First-principles data

| Formula | System | Theory | Result |
|---|---|---|---|
| Y,Cl-codoped polar orthorhombic Hf0.5Zr0.5O2 (Pca2₁) with Y on 6.25% of cation sites and Cl on 3.12% of anion sites | stress-free, one quasi-random Hf15Zr15Y2O62Cl2 cell | r2SCAN+rVV10 | effective coordination number of oxygen 3.4; average bond distance of O to its bonded neighbors 2.146 Å; effective coordination number of chlorine 3.1; average bond distance of Cl to its bonded neighbors 2.499 Å |
| antipolar orthorhombic Pbca Hf0.75Zr0.25O2 with a calcium cation fraction of 6.25% and a compensating oxygen-vacancy concentration of 3.12% of O sites | stress-free, one quasi-random Hf23Zr7Ca2O62 cell | r2SCAN+rVV10 | effective coordination number of oxygen 3.4; average bond distance of O to its bonded neighbors 2.133 Å |